Computed values

SrHgO$_2$ (strontium mercury oxide) (R$\bar{3}$m) by DFT-r2SCAN => shear modulus G 14 GPa, modulus of elasticity 39 GPa
AuSb$_3$I$_{12}$Br$_8$Cl$_{24}$ (P$\bar{1}$) by DFT-r2SCAN => electronic contribution to the dielectric constant from r2SCAN 7.34
BaLa2Co2ThO8 (P4/mmm) by DFT-HSE06 => calculated direct band gap 2.81 eV, density ρ 7.19 g/cm3, signed distance to the hull of all other phases (positive above) 55 meV atom⁻¹
LiFeO2 (Fd-3m) by r²SCAN+U => formation energy -1.92 eV atom⁻¹ [observed: LiFeO2 (cubic, Fm-3m): formation enthalpy = -769 kJ/mol (298 K)]
Ta-Nb-Re compound Ta$_2$NbRe$_2$ (I4/mmm), (110)-oriented surface by DFT-r2SCAN => specific surface energy 3.17 J m-2
TaAs (P63/mmc) by DFT-r2SCAN => formation energy -0.20 eV atom⁻¹
Nd3Y4Pt3 (P63mc) by DFT-r2SCAN (remark: 4f moments left out) => site magnetic moment (max.) 0.16 μ_B, magnetic polarization J 0.11 T, magnitude of the spin polarisation P at the Fermi energy 15 %, E(lowest non-FM order) − E(FM) 16 meV per magnetic atom
Cs$_{12}$HfSiTe$_2$F$_{16}$ (R$\bar{3}$m) by r²SCAN+rVV10 => density ρ 4.82 g/cm3, signed distance to the hull of all other phases (positive above) 17 meV atom⁻¹, E$_{coh}$ per atom 4.26 eV atom⁻¹
ordered LaGa$_{0.5}$Al$_{0.5}$N$_2$ (I$\bar{4}$) by DFT-r2SCAN => total magnetic moment per atom 0.00 Bohr magnetons per atom
Pt11Ge6 (C222) by DFT-r2SCAN => calculated energy band gap 0.00 eV
Ba$_3$IrO$_6$ (barium iridium oxide) (P2$_1$/c) by DFT-HSE06 => calculated direct band gap 1.89 eV
Fe2PtGa (F-43m) by DFT-r2SCAN => calculated energy band gap 0.00 eV